First-principles data

LiAg (I41/amd), (001) facet, t_film = 9.1 Å / PBEsol+D3 / work function: 3.38 eV
L10 FeNi, (110) facet, t_film = 5.2 Å / DFT (PBEsol) / work function: 4.76 eV
PdAg3 (I4/mmm), (100) facet, t_film = 8.2 Å / DFT-LDA / work function: 4.91 eV
TiMoN2 (P63/mmc), (11-20) facet, t_film = 4.3 Å / DFT (PBE) / work function: 3.66 eV
RhPb2 (I4/mcm), (101) facet, t_film = 6.6 Å / r2SCAN meta-GGA / work function: 4.00 eV
Ca2CuO3 (dicalcium cuprate), (001)-cut slab, thickness ≈ 12 Å, Mg substituted for the outermost Ca / DFT (PBE) / work function: 3.80 eV
LiB2C4 (Amm2), (010) surface, 11.8 Å film / PBEsol+D3 / work function: 5.76 eV
Ni2SbTe2 (P63/mmc), sheet, 2 layers / r2SCAN+rVV10 / work function: 4.86 eV
B27 titanium monosilicide, (001) facet, t_film = 9.9 Å / DFT (PBE) / work function: 4.08 eV
CoAuGeSi (Pmn21), (100) surface, 7.1 Å film / RPBE / work function: 4.37 eV
TiNbC2 (P4/mmm), (110) facet, t_film = 8.8 Å / DFT (PBEsol) / work function: 3.92 eV
ScInN2 (C2/m), (010) facet, t_film = 4.8 Å / r2SCAN meta-GGA / work function: 4.13 eV
Cr (chromium metal), (111)-cut slab, with a thickness of about 11 Å / r2SCAN meta-GGA / work function: 4.17 eV
trigonal tellurium (P3121), (0001) facet, t_film = 10.0 Å / DFT-LDA / work function: 4.59 eV; vs lab value: Te (A8, P3121): work function 4.73 eV (thermionic)
Th2S3-type titanium sesquioxide, (001) facet, t_film = 16.4 Å / DFT (PBE) / work function: 3.41 eV; vs lab value: Ti2O3 (R-3c): work function 3.9 eV (single crystal, (10-12) face, UHV cleaved)
LaGaAl, (100)-cut slab, ~13 Å thick, indexed on the ordered crystal's axes, outermost Al replaced by In / vdW-DF-C09 / work function: 3.15 eV
hcp cadmium metal, (0001) facet, t_film = 16.9 Å / PBEsol+SOC / work function: 4.03 eV; vs lab value: Cd (P63/mmc): work function 4 eV (photoelectric)
orthorhombic dicalcium stannide, (001) facet, t_film = 4.8 Å / DFT (PBE) / work function: 2.43 eV
WMo2 (P-3m1), (10-10) facet, t_film = 7.6 Å / DFT (PBE) / work function: 4.13 eV
NiAs-type IrSn, (10-10) facet, t_film = 3.5 Å / DFT (PBEsol) / work function: 4.66 eV
Ni2GaBi (Pmn21), (100) surface, 4.0 Å film / DFT (PBE) / work function: 4.34 eV
RuCo2 (P-3m1), (0001) facet, t_film = 6.1 Å / DFT (PBEsol) (remark: not the ground state) / work function: 5.03 eV
W2Ag (Fmmm), (001) facet, t_film = 13.9 Å / r2SCAN+rVV10 / work function: 5.93 eV
fcc copper, (111) facet, t_film = 10.3 Å / r2SCAN meta-GGA / work function: 4.85 eV; vs lab value: work function 4.94 eV (single crystal, (111) face, clean surface)